Simulation summary

Ca2InF7 in P21/c by r2SCAN meta-GGA → formation enthalpy -3.67 eV/atom
CaO8P2Sn in C2/m by r2SCAN shifted to the HSE06 gap → real part of the refractive index for E ∥ b at 589 nm 1.65, n(589 nm) at 22° from the a axis 1.67, 589 nm refractive index for polarization 21° off the c-axis 1.70
Ca2NbO6Y in C2/m by r2SCAN meta-GGA → G-modulus 75.4 GPa, Young's modulus E 194 GPa, Poisson ratio (ν) 0.29, mass density 4.47 g/cm³, bulk modulus (K) 152 GPa, elastic anisotropy (universal index) 0.48
MgNi2Zr in P4/mmm by r2SCAN meta-GGA → resistivity–mean free path product along the worst axis 9.67 ×10⁻¹⁶ Ω m²